tetragonal ordered K$_{0.5}$Rb$_{0.5}$H (P4/mmm)
functional: WC+SOC
hole mass (harmonic mean over directions): 0.444 m_e